Calculated properties

compound  symmetry  theory  result
Li3Tl  Fm-3m, #225  isotropic Eliashberg theory in r2SCAN  superconducting temperature by isotropic Eliashberg theory in r2SCAN 1.6 K
GaAl3O6  Pna21  HSE06, on the structure from r2SCAN  electronic permittivity in HSE06 3.16
LiLaPbSi  Cmcm, #63  r2SCAN  density 6.80 g/cm³; energy above competing phases 34 meV/atom; cohesive energy 3.86 eV/atom; states at Fermi level 0.22 per eV per atom
K2MoO3F2  Pna21  r2SCAN, for one domain at 0 K  size of the longitudinal piezoelectric coefficient d along c 15.5 pC/N